Task: estimate the LAK on r²SCAN geometries result for an O atom (bonded to 1 In and 3 Ga; 3.10 Å from the defect) at an O vacancy (charge 0; the missing O was bonded to 3 In and 1 Zn; nearest metals In at 1.4 Å, In at 2.0 Å, In at 2.7 Å, Zn at 2.7 Å and Ga at 3.1 Å) in a-InGaZnO4 cooled at a rate of 3 × 10¹² K/s (remark: such values missed their lab check; a learned potential made the glass; it may ionize in a larger cell).
Answer: ¹⁷O QCC (C_Q) 2.55 MHz